According to PBEsol (partly with r²SCAN force constants) + T-matrix, substitutional Se on the C site (SeC) in 4H-SiC (P6₃mc, No. 186) (4H, C(h) site, q = +2) (remark: not checked against measurements; the defect's scattering is probably a little low; a charged defect's resonance can depend on the cell's size) has a lowest resonant phonon-scattering frequency (sharp or broad, from the scattering phase shifts) of 5.0 THz.

According to PBEsol (partly with r²SCAN force constants) + T-matrix, a W interstitial (Wᵢ) in Si (neutral charge state) (remark: not checked against measurements; from a small supercell, whose images affect the defect strongly) has a lowest resonant phonon-scattering frequency (sharp or broad, from the scattering phase shifts) of 5.2 THz.

According to r²SCAN + T-matrix, substitutional Ge on the Mg site (GeMg) in MgO (net charge +2 e) (remark: not checked against measurements; the defect's scattering is probably a little low; a charged defect's resonance can depend on the cell's size) has a lowest resonant phonon-scattering frequency (sharp or broad, from the scattering phase shifts) of 11 THz.

According to HSE06 (partly with r²SCAN force constants) + T-matrix, Co on In's site in zinc-blende InP (F-43m) (charge -1, 3 unpaired electrons) (remark: not checked against measurements; the defect's scattering is probably a little low; a charged defect's resonance can depend on the cell's size; leaves out scattering by the defect's spin or reorientation) has a lowest resonant phonon-scattering frequency (sharp or broad, from the scattering phase shifts) of 3.0 THz.